First-principles data

Compound & Space group & Method & Result \\
\hline
intermetallic MgHf₂Cu₆ & P6/mmm, hexagonal & DFT-r2SCAN & volume 14.7 Å3/atom \\
intermetallic Tm₅Tl₃ & P6₃/mcm, hexagonal & DFT-r2SCAN & Tm 5d partial density of states at the Fermi level per eV per Tm atom 1.07; Tl 6s partial density of states at the Fermi level per eV per Tl atom 0.018; Tl 6p partial density of states at the Fermi level per eV per Tl atom 0.76 \\
strontium platinum germanide (Sr₂Pt₈Ge) & Amm2, orthorhombic & DFT-r2SCAN & R at λ = 450 nm 56 %; R at λ = 550 nm 60 %; R at λ = 633 nm 62 %; R at λ = 650 nm 62 % \\
intermetallic MoInSn & Fddd, orthorhombic & DFT-r2SCAN & average Bader charge of Mo 0.03 e; average Bader charge of In 0.09 e; average Bader charge of Sn -0.12 e \\
intermetallic CaAu₄Bi & F-43m, cubic & DFT-r2SCAN & bulk modulus B0 101 GPa \\
Sc2OsZn & P4/mmm & DFT-r2SCAN & plasma energy 4.75 eV; √⟨v_F²⟩ 5.44 ×10⁵ m/s; product of resistivity and mean free path 12.4 ×10⁻¹⁶ Ω m²; ħω_p,min 4.43 eV; largest intraband plasma frequency 5.31 eV; ρ0λ along the best axis 10.1 ×10⁻¹⁶ Ω m² \\
Mn2O3F & Imma & r²SCAN+U & spin splitting between the valence band edges 0.37 eV; energy of the other spin channel's band edge above the conduction band minimum 1.86 eV \\
Rb3Ag3MgCl8 & R-3m & DFT-HSE06 & calculated min. direct gap 4.41 eV; calculated fundamental gap including spin–orbit effects 4.27 eV \\
iron vanadium oxide (FeV₃O₈) & P-1, triclinic & r²SCAN+U & magnetic moment 0.00 μB per atom \\
Ba2 Bi2 O2 S3 & C2/m, monoclinic & r²SCAN shifted to the HSE06 gap + spin-orbit coupling & refractive index nc at 589 nm 2.39; refractive index n at 589 nm for polarisation normal to (100) 3.58; nb(589 nm) 3.87 \\
Nb14RhPd & Cmmm & DFT-r2SCAN & shortest Nb–Rh bond length 2.75 Å; closest Nb–Nb contact distance 2.77 Å; shortest Nb–Pd bond length 2.79 Å \\
niobium cobalt boride (NbCoB₃) & Cmcm, orthorhombic & DFT-r2SCAN & ε″ (interband, 3 eV) 17; ε″ (interband, 5 eV) 11 \\